Computed values

| crystal | symmetry | functional | CBM effective mass [m₀] | experiment |
|---|---|---|---|---|
| ilmenite-type magnesium metagermanate | - | GLLB-SC | 0.41 | - |
| rock-salt SrO | Fm-3m | DFT-LDA | 0.49 | electron mass = 0.77 m_e (polaron, Hall mobility) |